First-principles data

LDA predicts that the (11-20) surface of MgAs2O6 [P-31m] (4.8 Å thick layer) has an E_vac − E_VBM of 7.88 eV.

PBEsol predicts that the (1 0 0) surface of Cs2HgSnTe4 [I-42m] (13.5 Å thick layer) has an E_vac − E_VBM of 5.05 eV.